Simulation summary

DFT (r2SCAN) predicts that tetragonal Sc2PtIn (P4/mmm) has an enthalpy of formation of -0.92 eV atom⁻¹.